DFT results

formula & symmetry & system & observed & method & calculated band gap [eV] \\
\hline
hexagonal LaF3 (lanthanum fluoride) & P63/mmc, hexagonal & - & LaF3 (P-3c1): band gap = 10.0 eV (approximate value) & LAK & 7.2 \\
orthorhombic Sc8AsPBi6 & Immm, orthorhombic & biaxially strained by +0.5% in the (100) plane & - & BEEF-vdW & 0.0 \\
trigonal ordered In0.625Ga0.375Se & P3m1, trigonal & -1% strain applied along the [11-20] axis & - & HSE06@PBE & 1.2 \\
monoclinic In5Te6 & C2/m, monoclinic & - & - & HSE12s & 0.0 \\
tetragonal La3Sc2In2N7 & I4/mmm, tetragonal & - & - & r2SCAN & 0.0 \\
monoclinic BeZnTe2 & Pm, monoclinic & ordered, space group Pm, 50% unlike pairs & - & HSE06 & 2.6 \\
trigonal BaSn2Te3 & P-3m1, trigonal & -1.2% strain applied along the [0001] axis & - & TASK & 1.2 \\
CSe2 & P-3m1 & - & - & vdW-DF-C09 & 0.0 \\